Simulation summary

diphosphorus trisulfide (P₂S₃) (space group Pnma)
functional: HSE06+D3
ΔE_f: 0.0 eV/atom
experiment: P2S3 (phase not stated): formation enthalpy -19.2 kcal/mol (relative to white phosphorus)

K₂AuBi (space group Cmcm)
functional: rev-vdW-DF2
ΔE_f: -0.4 eV/atom

PN₅S₃F₂ (space group R3m)
functional: r²SCAN+rVV10
ΔE_f: -0.2 eV/atom

Ba₅OS₄ (space group I4)
functional: HSE06
ΔE_f: -2.3 eV/atom

low-temperature tetragonal La₂CoO₄
functional: r²SCAN+U
ΔE_f: -3.0 eV/atom

La₃AgO₆ (space group P2/m)
functional: r²SCANh
ΔE_f: -2.9 eV/atom

TaRu5 (space group P-62m)
functional: r2SCAN
ΔE_f: -0.1 eV/atom

SbTeCl (space group P3m1)
functional: r2SCAN
ΔE_f: -0.5 eV/atom